Formula; Space group; Functional; Remark; Result
tetragonal Ti2HfC3; I4/mmm; MACE-MPA-0 (machine-learned potential); without LO-TO splitting; maximum zone-center phonon frequency (no LO-TO splitting) 663 cm⁻¹
hexagonal HgAg2; P6/mmm; MACE-MPA-0 (machine-learned potential); -; "elastic stiffness constant C11 91.24 GPa; elastic stiffness constant C12 70.98 GPa; elastic stiffness constant C13 39.87 GPa; elastic stiffness constant C33 135.4 GPa; elastic stiffness constant C44 -1.06 GPa"